Calculations on a Cl substitutional on O (2-fold site) in LS2 (Li2Si2O5) [Ccc2, orthorhombic] (substitution level 1/20) with DFT-PBE yield a net spin moment of the cell of 1 μB and a largest spin moment on one atom of 0.486 μB.